Simulation summary

When a surface Mo atom (bonded to O and 10 Mo, and to F of the adsorbate; 1.1 Å below the adsorbate-free surface's top heavy atom; one of 4 alike) beside reacted MoF6 (split into F4Mo (on Mo and O) and 2 × F (on Mo)) on Mo(110), with half a layer of O in threefold hollows (2×1) (coverage 0.89 per nm²) is calculated with PBEsol ΔSCF on r2SCAN+rVV10 geometries (remark: its lab check passed, but had no case like this; other products may be lower), the Mo 3d5/2 XPS peak position on a Fermi-referenced binding-energy scale calibrated with one measured line is 228.05 eV and the Mo 3d5/2 relative binding energy (substrate line set to zero) is 0.16 eV.